With r2SCAN with HSE06 band edges + a polaron self-interaction correction, we obtain for the point defect Zn_{Si} in alpha-silicon nitride (on the 6c site with 4 N neighbours at a mean 1.73 Å) (remark: a charge may not be stable; such peaks were too low in GaN) a peak photon energy emitted if electron capture by the -1 charge state is radiative of 3.40 eV.
With r2SCAN with HSE06 band edges, we obtain for the point defect F_{P} in zincblende boron phosphide [F-43m] (remark: such peaks were too low in GaN) a peak photon energy emitted if electron capture by the +1 charge state is radiative of 1.04 eV.
Calculations on the point defect La_{Hf} in HZO [P-1] (an ordered alloy) with r2SCAN with HSE06 band edges + a polaron self-interaction correction (remark: a charge may not be stable; such peaks were too low in GaN; this method missed its lab check on levels) yield a peak photon energy emitted if electron capture by the 0 charge state is radiative of 3.16 eV.
Calculations on the point defect Ge_{Zr} in monoclinic zirconium dioxide with r2SCAN with HSE06 band edges (remark: such peaks were too low in GaN) yield a vertical emission energy for radiative hole capture by the -2 state of 2.58 eV.
With r2SCAN with HSE06 band edges, we obtain for Bi on Al's site in wurtzite AlN [P63mc] (remark: such peaks were too low in GaN) a peak photon energy emitted if electron capture by the +1 charge state is radiative of 2.29 eV.
Calculations on the point defect Pd_{Hf} in o-hafnia [Pca21] with r2SCAN with HSE06 band edges (remark: such peaks were too low in GaN) yield a peak photon energy emitted if electron capture by the -1 charge state is radiative of 2.02 eV.
With r2SCAN with HSE06 band edges, we obtain for the point defect Ir_{Ga} in monoclinic gallium(III) oxide (on the 4i site with 6 O neighbours at a mean 2.00 Å) (remark: such peaks were too low in GaN) a vertical emission energy for radiative hole capture by the 0 state of 1.71 eV.
Calculations on the point defect H_{Se} in cristobalite-like germanium diselenide [I-42d] with r2SCAN+rVV10 with HSE06 band edges (remark: such peaks were too low in GaN; this method missed its lab check on levels) yield a peak photon energy emitted if electron capture by the 0 charge state is radiative of 0.87 eV.
With r2SCAN+rVV10 with HSE06 band edges, we obtain for Sn on Se's site in monoclinic As2Se3 [P21/c] (on the 4e site with 2 As neighbours at a mean 2.41 Å) (remark: a charge may not be stable; such peaks were too low in GaN) a peak photon energy emitted if electron capture by the +1 charge state is radiative of 1.07 eV.
With r2SCAN with HSE06 band edges, we obtain for the point defect Co_{C} in carbon [Fd-3m] (remark: such peaks were too low in GaN; this method missed its lab check on levels) a peak photon energy emitted if electron capture by the +1 charge state is radiative of 2.84 eV.
With r2SCAN with HSE06 band edges, we obtain for the point defect Zn_{i} in Al7GaN8 [Cm] (an ordered alloy) (remark: a lower state may be missing; such peaks were too low in GaN) a vertical emission energy for radiative hole capture by the 0 state of 2.61 eV.
With r2SCAN+rVV10 with HSE06 band edges, we obtain for the point defect Ba_{W} in 2H-tungsten disulfide (remark: not converged with the cell's size; such peaks were too low in GaN) a peak photon energy emitted if electron capture by the 0 charge state is radiative of 1.02 eV.